Computed values

At the PBEsol ΔSCF on r2SCAN+rVV10 geometries level, an I atom (bonded to Al of the surface) of reacted HI (split into I (on Al) and H (on O)) on bare alpha-Al2O3 (0001) (adsorbed at an areal density of 0.73/nm²) (remark: not checked against measurements; other products may be lower) shows an I 3d5/2 binding energy shift relative to I bonded to H in gas-phase HI of -3.16 eV. At the PBEsol ΔSCF on r2SCAN+rVV10 geometries level, an I atom (in H2ISi; bonded to Si) of reacted SiH2I2 (split into ClH2ISi (with Cl from the slab, with no bond to the surface) and I (on Si)) on Si(100)-(2×1), with one Cl on each dimer atom (coverage 0.85 per nm²) (remark: not checked against measurements; other products may be lower) shows an I 3d5/2 binding energy shift relative to I bonded to Si in gas-phase SiH2I2 of -0.75 eV. According to PBEsol ΔSCF on r2SCAN+rVV10 geometries, an I atom (in HfI3; bonded to Hf, and to Hf of the surface; accepting 2 H bonds from O; one of 2 alike) of the adsorbed product of the step O-H* + HfI4 → O-HfI3* + HI on hydroxylated monoclinic HfO2(-111), with 2.3 terminal OH and 2.3 bridging OH per nm² (coverage 0.76 per nm²) (remark: not checked against measurements; the product may have lower forms) has an I 3d5/2 binding energy shift relative to I bonded to Hf in gas-phase HfI4 of -2.18 eV.